compound	symmetry	case	functional	remark	net moment [μB per atom]
MnP-type CoAs	-	-	DFT-LDA	-	0.00
tetragonal MoO₂	-	-	GGA-PBE	-	0.67
rocksalt EuO	-	(001) face, d_slab = 5.1 Å	GGA-PBE	-	3.48
monoclinic VSnS₄	C2/m, No. 12	-	HSE06 hybrid DFT	-	0.17
monoclinic Fe₃Ni₄	C2/m, No. 12	(001) face, d_slab = 17.4 Å	GGA-PBE	-	1.51
orthorhombic PdNi₃	Pmmm, No. 47	(110) face, d_slab = 8.3 Å	r2SCAN meta-GGA	-	0.69
tetragonal PtRhCo₄Ni₂Al₈	I4/mmm, No. 139	-	DFT-LDA	-	0.10
monoclinic FeNi₂C	Cc, No. 9	-	GGA-PBE	-	0.59
orthorhombic PtNi₂	Immm, No. 71	-	GGA-PBEsol	-	0.56
tetragonal Nb₄CrN₅	I4/mmm, No. 139	(110) face, d_slab = 8.6 Å	GGA-PBEsol	not the ground state; doubtful	0.26
FeCo2Ni2	I4/mmm	(110) surface, 7.0 Å film	GGA-PBE	-	1.52
monoclinic CoFe	P2/c, No. 13	(001) face, d_slab = 8.0 Å	GGA-PBEsol	-	2.21